Task: estimate the ωB97M-V without VV10//ωB97X-D3(BJ) result for gaseous Sn(OEt)4 (name: tetraethoxotin) (remark: not checked against measurements).
Answer: mean static electronic polarizability 22.4 Å³